formula  space group  case  functional  remark  result
Al₂CuIr  -  (110) slab, thickness ~8 Å, Ta replacing the outermost Al atoms  rSCAN  -  DOS near E_F (about ±0.2 eV) 0.530 states/eV per atom
Mn₂LiNaS₄  Pmm2  As at the S position (AsS) (site 1 of 4), doped with 25% arsenic  DFT (PBEsol)  not the ground state  DOS near E_F (about ±0.4 eV) 0.325 states/eV per atom; spin polarization around the Fermi energy -14.07 %; total spin magnetic moment of the cell 6.461 μB; highest spin magnetic moment among all atomic sites 3.235 μB